reaction Ir(Me-amd)(CO)2* → Ir(CO)2* + Me-amd* on Ir(111) precovered with 5.0 C2H5 per nm², 1.61 nm² cell, Me-amd: N,N'-dimethylacetamidinate; harmonic transition-state theory on rev-vdW-DF2 (remark: this method missed its lab check on clean surfaces' barriers; the barrier may be far too high, as the path may not begin at the reactant's lowest pose; the saddle has no imaginary mode on a rigid slab; the saddle is mainly another motion than the bond's breaking; may be too fast, as any rise to the separated fragments isn't counted); log10 of the forward rate constant in s⁻¹ (200 °C) -3.9; log10 of the forward rate constant in s⁻¹ (300 °C) -1.2; log10 of the forward rate constant in s⁻¹ (400 °C) 0.6; log10 of the reaction probability per collision from the gas (300 °C, if the layer doesn't block it) -11.7
reaction Rh(MeCp)(chd)* → Rh(cyclo[C(CH2)CHCHCHCH])(chd)* + H* on Rh(211) precovered with 7.9 NH per nm², 1.78 nm² cell, chd: 1,3-cyclohexadiene; harmonic transition-state theory on RPBE//rev-vdW-DF2 (remark: may be too fast, as any rise to the separated fragments isn't counted; the reactant is unbound in this method, so this means little); log10 of the forward rate constant in s⁻¹ (200 °C) -8.3; log10 of the forward rate constant in s⁻¹ (300 °C) -4.9; log10 of the forward rate constant in s⁻¹ (400 °C) -2.4
reaction Ru(hfac)2(CO)2* → Ru(hfac)2(CO)* + CO* on Ru(0001) precovered with 0.6 hfac per nm², 1.59 nm² cell, hfac: hexafluoroacetylacetonate; harmonic transition-state theory on RPBE//rev-vdW-DF2 (remark: an adsorbed state may be short-lived; may be too fast, as any rise to the separated fragments isn't counted; the reactant is unbound in this method, so this means little); log10 of the forward rate constant in s⁻¹ (200 °C) 13.0; log10 of the forward rate constant in s⁻¹ (300 °C) 13.1; log10 of the forward rate constant in s⁻¹ (400 °C) 13.1